Computed values

CH3CHO(ads) → CH3CO(ads) + H(ads) on the Ru(10-15) surface was studied in harmonic transition-state theory on optB88-vdW//rev-vdW-DF2 (remark: the same calculation in rev-vdW-DF2 missed its lab check on barriers), where its log10(k_1/s⁻¹), forward step, T = 200 °C equals 13.0, its log10(k_1/s⁻¹), forward step, T = 300 °C equals 13.1, its log10(k_1/s⁻¹), forward step, T = 400 °C equals 13.1, its log10 of the reverse rate coefficient in s⁻¹ per surface site at 300 °C, for unit coverages of the reacting species equals 9.4 and its log10 γ at 300 °C, γ = reaction probability per gas-surface collision equals 0.0.

Within harmonic transition-state theory on rev-vdW-DF2, the reaction CH3Cl* → CH3* + Cl* on Mo(321) (remark: this method missed its lab check on barriers) is found to have a log10(k_1/s⁻¹), forward step, T = 200 °C of 11.5, a log10(k_1/s⁻¹), forward step, T = 300 °C of 11.7, a log10(k_1/s⁻¹), forward step, T = 400 °C of 11.9, a log10 of the reverse rate coefficient in s⁻¹ per surface site at 300 °C, for unit coverages of the reacting species of -12.5 and a log10 γ at 300 °C, γ = reaction probability per gas-surface collision of 0.0.